First-principles data

Crystal	Space group	Theory	Remark	N(E) within ~0.2 eV of E<sub>F</sub> [states/eV per atom]	Largest atomic spin magnetic moment [μ_B]
Cu<sub>6</sub>CrZr	No. 25	PBE	doubtful	0.593	3.191